Q: What does PBE+D3(BJ) give for TiMo3S8 (P-6m2)?
A: The formation energy from the elements is -1.1 eV atom⁻¹.